Simulation summary

Crystal  Space group  Case  Functional  Remark  Result
orthorhombic Mg₄Co  #72  -  EAM (force field)  doubtful: it relaxed to a cell whose proportions differ from the given one's by over 8%  lowest q = 0 optical phonon frequency ν_opt (minus sign if imaginary) 31.91 cm-1
orthorhombic ordered Rb₂Zr₀.₅Ti₀.₅As₂  #23  -  PBEsol  -  atomic volume 34.5 A^3/atom
Zr3Ni4Ge2Si2  Immm  +3% biaxial strain in the (010) plane  PBEsol  -  electronic density of states near the Fermi level (within about 0.4 eV) 0.440 states/eV per atom; E_strain 25.75 meV atom⁻¹; mean biaxial stress (tension positive) 8.956 GPa
orthorhombic Ag₂Te₂O₇  #74  +1.5% biaxial strain in the (001) plane  r2SCAN  doubtful: the average over energy may be far from the value at the Fermi level itself, and can even change the other way  electronic density of states near the Fermi level (within about 0.4 eV) 0.295 states/eV per atom
H4CuO2Cl2  Pmna  at 5 GPa  r²SCAN+D3(BJ)  doubtful  average electron effective mass 1.95 m₀
cubic ZrNbMn₄  #216  spins parallel  GAM  -  electronic density of states near the Fermi level (within about 0.2 eV) 0.774 states/eV per atom; spin polarisation in the vicinity of the Fermi level 43.16 %; maximum site-projected spin moment 1.855 Bohr magnetons
orthorhombic ordered In₁.₅Al₀.₅NP  #25  -  HSE06  -  electronic density of states near the Fermi level (within about 0.2 eV) 0.039 states/eV per atom
trigonal HfSnSe₂Te₂  #156  at 1.5 GPa  MS2  -  electronic density of states near the Fermi level (within about 0.4 eV) 0.247 states/eV per atom
monoclinic Ga₂Al₂NP₃  #8  -1% biaxial strain in the (100) plane  HSE06  -  atomic volume 17.2 A^3/atom
cubic MoRu₂Zn  #225  -  MACE-MPA-0 (machine-learned potential)  without LO-TO splitting  maximum zone-center phonon frequency (no LO-TO splitting) 209 cm-1
tetragonal V₅Pd  #123  -  r2SCAN  -  electronic density of states near the Fermi level (within about 0.2 eV) 1.028 states/eV per atom
orthorhombic BeHgC₂N₄  #21  -  PET-MAD-S 1.6 (machine-learned potential)  -  formation energy from the elements -0.11 eV per atom